Computed values

r2SCAN predicts that Cu2HgGeSe2Te2 in Fmm2 has a longest distance from Te to its first shell of neighbours of 2.794 Å.

r2SCAN predicts that Cu2GeHgS2Te2 in C2, monoclinic ((010) biaxial strain, ε = +1%) has a longest distance from Te to its first shell of neighbours of 2.802 Å and a strain normal to the (010) plane of -1.200 %.

r2SCAN gives Al2BeSeTe3 in P1, triclinic (-3% strain applied along the [100] axis) a longest distance from Te to its first shell of neighbours of 2.643 Å and a mean transverse strain of 1.034 %.

r2SCAN predicts that SbSc4Te4 in C2/m, monoclinic (-2% strain applied along the [001] axis) has a longest distance from Te to its first shell of neighbours of 2.964 Å and a mean transverse strain of 0.523 %.

HSE06+D3 gives Al2Te5 in Cmc21, orthorhombic ((001) biaxial strain, ε = +2%) a longest distance from Te to its first shell of neighbours of 3.012 Å and a strain normal to the (001) plane of -1.327 %.

r2SCAN gives MgS3Te2Zn4 in Imm2, orthorhombic (-1% strain applied along the [100] axis) a longest distance from Te to its first shell of neighbours of 2.727 Å and a mean transverse strain of 0.286 %.

r2SCAN gives Ga2STe2 in Imm2, orthorhombic (6 GPa) a longest distance from Te to its first shell of neighbours of 2.607 Å and a change in volume of -14.20 %.

HSE06 predicts that OSe3Te in P1, triclinic ((010) biaxial strain, ε = -2%) has a longest distance from Te to its first shell of neighbours of 2.618 Å.

r2SCAN predicts that NaSeTeY in I212121, orthorhombic ((001) biaxial strain, ε = +1.6%) has a longest distance from Te to its first shell of neighbours of 3.183 Å and a strain normal to the (001) plane of -3.089 %.

HSE06 gives Cd3STe2 in Imm2, orthorhombic ((001) biaxial strain, ε = -3%) a longest distance from Te to its first shell of neighbours of 2.822 Å and a strain normal to the (001) plane of 3.965 %.

r2SCAN gives Ag3NbS2SeTe in Cm, monoclinic ((001) biaxial strain, ε = +2%) a longest distance from Te to its first shell of neighbours of 2.776 Å and a strain normal to the (001) plane of -0.770 %.

r²SCAN+D3(BJ) gives HfSeTe in C2/m, monoclinic (4 GPa) a longest distance from Te to its first shell of neighbours of 2.852 Å and a change in volume of -9.876 %.